compound, symmetry, system, functional, remark, result
MoNbSi, Pnma, external pressure of 5 GPa, DFT-PBEsol, -, density of states within about 0.4 eV of the Fermi level 0.658 states/eV per atom
Sn₂InPd₃, P6̄m2, -, r²SCAN-L, -, density of states within about 0.4 eV of the Fermi level 0.513 states/eV per atom
Rh2Al3In3, Pmc21, -, DFT-r2SCAN, -, density of states within about 0.4 eV of the Fermi level 0.337 states/eV per atom
VNiO₄, C2/m, -, r²SCAN+rVV10, -, density of states within about 0.4 eV of the Fermi level 0.197 states/eV per atom; spin polarisation near the Fermi level 94.48 %; largest spin moment on one atom 0.922 μB
Co₅Nb, Cmmm, non-spin-polarized, AM05, -, density of states within about 0.4 eV of the Fermi level 1.616 states/eV per atom
Ga₄N₂PAs, P3m1, ordered P3m1 structure with 20% unlike-atom pairs, DFT-HSE06, -, density of states within about 0.4 eV of the Fermi level 0.039 states/eV per atom
VZr₃S₃Se₅, P3m1, -, HSE06+D3(BJ), "doubtful: the average over energy may be far from the value at the Fermi level itself, and can even change the other way", density of states within about 0.4 eV of the Fermi level 0.139 states/eV per atom
GaIn₅As₂Sb₄, Pm, "ε_[010] = +1%, uniaxial", DFT-PBEsol, -, "density of states within about 0.4 eV of the Fermi level 0.473 states/eV per atom; energy relative to the unstrained cell 0.540 meV/atom; uniaxial stress, positive in tension 0.667 GPa"
CuLaS₃, R3̄c, -, v2-sregTM, -, density of states within about 0.4 eV of the Fermi level 0.406 states/eV per atom
Pd₇Fe₂, Fmmm, spins antiparallel between neighbouring (100) planes, DFT-r2SCAN, -, density of states within about 0.4 eV of the Fermi level 0.763 states/eV per atom; largest spin moment on one atom 3.495 μB
ReWS₂Te₂, Cm, external pressure of 4 GPa, BEEF-vdW, -, density of states within about 0.4 eV of the Fermi level 0.225 states/eV per atom
ordered Ba₀.₅Sr₀.₅Ga, P2₁/m, -, DFT-PBEsol, -, density of states within about 0.4 eV of the Fermi level 0.768 states/eV per atom
divanadium phosphide, Pnma, -, DFT-r2SCAN, -, density of states within about 0.4 eV of the Fermi level 0.747 states/eV per atom
ZrTi3Co2Ni2Ge4, Pm, -, DFT-PBEsol, -, density of states within about 0.4 eV of the Fermi level 0.745 states/eV per atom
MgLaYAl, P4/nmm, -, revTPSS, -, density of states within about 0.4 eV of the Fermi level 0.802 states/eV per atom
InCr4NiSe8, F-43m, -, DFT-r2SCAN, "doubtful: the run may have ended in a false, metastable or unconverged electronic or spin state", density of states within about 0.4 eV of the Fermi level 0.307 states/eV per atom
AgCaF₄, I4/mcm, -, DFT-r2SCAN, -, density of states within about 0.4 eV of the Fermi level 0.443 states/eV per atom
ditungsten pentoxide, C2/c, biaxially strained by -3% in the (001) plane, MGGAC, -, density of states within about 0.4 eV of the Fermi level 0.314 states/eV per atom
In₉CuAg₂, C2/m, -, DFT-r2SCAN, -, density of states within about 0.4 eV of the Fermi level 0.360 states/eV per atom
Mn₂La₃O₇, I4/mmm, -, mBEEF, -, density of states within about 0.4 eV of the Fermi level 0.374 states/eV per atom; spin polarisation near the Fermi level 30.28 %
NbTi₂VO₈, Cmm2, -, DFT-r2SCAN, -, density of states within about 0.4 eV of the Fermi level 0.279 states/eV per atom; spin polarisation near the Fermi level 92.00 %; largest spin moment on one atom 1.694 μB
TaNbZn4Tl2, P4/mmm, -0.5% biaxial strain in the (110) plane, DFT-r2SCAN, -, "density of states within about 0.4 eV of the Fermi level 0.265 states/eV per atom; energy relative to the unstrained cell 0.653 meV/atom; mean in-plane stress, positive in tension -1.183 GPa"
Pt₉FeTi₂, P4/mmm, -, DFT-r2SCAN, not the ground state, density of states within about 0.4 eV of the Fermi level 0.555 states/eV per atom; spin polarisation near the Fermi level -28.31 %; shear modulus (Hill average) 108.1 GPa; Young's modulus (Hill average) 284.1 GPa; elastic constant C11 359.0 GPa; elastic constant C12 202.9 GPa
Ag7Ni2Sn3, P3m1, -, DFT-PBEsol, -, density of states within about 0.4 eV of the Fermi level 0.570 states/eV per atom; spin polarisation near the Fermi level -13.50 %; largest spin moment on one atom 0.267 μB